DFT results

Crystal	Space group	Case	Method	Calculated VBM–CBM gap [eV]
Chevrel-phase BaMo6S8	-	-1.5% biaxial strain in the (0001) plane	PBEsol	0.00
stannite CuZn2GaSe4	I-42m	-	PBEsol	0.33
ScGe2SbTe5	P3m1	-1.5% biaxial strain in the (0001) plane	GLLB-SC	0.69
SnGeSSe	-	sheet, +2% uniaxial strain along a shortest lattice vector	PBEsol	0.99